First-principles data

According to DFT (r2SCAN), TaMnNi<sub>2</sub> (I4/mmm) has a ΔH<sub>f</sub> of -0.2 eV/atom. According to hybrid DFT (HSE06), Ti2SeS (P-6m2) (1 + 1 superlattice) has an average DOS within approximately ±0.4 eV of the Fermi level of 0.154 states/eV per atom. According to AM05, ordered Cr<sub>4</sub>In<sub>0.5</sub>Ga<sub>0.5</sub> (P4/m) (superlattice with a 1 + 1 repeat) (remark: not the ground state; doubtful) has a reflectivity at 589 nm of 64.91 %, a 589 nm refractive index of 4.981, an extinction coefficient k at 589 nm of 4.583, a 193 nm refractive index of 1.524 and an extinction coefficient k at 193 nm of 2.312. At the hybrid DFT (HSE06) level, Mg<sub>2</sub>CrMoN<sub>4</sub> (P-3m1) (superlattice with a 2 + 2 repeat) shows an average DOS within approximately ±0.4 eV of the Fermi level of 0.028 states/eV per atom. According to PET-OMAD-S (machine-learned potential), MgYCuAsP (P3m1) (2 + 2 superlattice) has a ΔH<sub>f</sub> of -0.9 eV/atom. At the MACE-MPA-0+D3(BJ) (machine-learned potential) level, germanium diselenide (GeSe<sub>2</sub>) (I-42d) shows an average volume per atom of 26 Å^3/atom. According to DFT (LDA), CdTiAlGa (Pmmm) (superlattice with a 1 + 1 repeat) has a B<sub>0</sub> of 115 GPa. At the MACE-MPA-0 (machine-learned potential) level, Hf<sub>4</sub>Co<sub>2</sub>NiPt (Pm) (superlattice with a 1 + 1 repeat) shows an arithmetic mean of the Voigt and Reuss shear moduli of 46.41 GPa, a Young's modulus (Voigt–Reuss–Hill average) of 126.7 GPa, a frequency of the highest optical mode at Γ in the computed cell of 199.5 cm⁻¹, a ν<sub>H</sub> of 0.365, a longitudinal wave velocity of the polycrystalline aggregate of 4.035 km s⁻¹ and an aggregate shear-wave velocity V<sub>S</sub> of 1.862 km s⁻¹. According to HSEsol, RbZnP (P6<sub>3</sub>/mmc) has an average volume per atom of 26 Å^3/atom. At the PET-OMAD-S (machine-learned potential) level, CaLaTe<sub>2</sub> (P4/mmm) shows an average volume per atom of 32 Å^3/atom. According to hybrid DFT (HSE06), ScSF (P4/nmm) has an average volume per atom of 14 Å^3/atom. At the WC level, Nb<sub>2</sub>Ir<sub>3</sub>Ru<sub>3</sub> (P-6m2) (superlattice with a 1 + 1 repeat) shows an average DOS within approximately ±0.4 eV of the Fermi level of 1.012 states/eV per atom.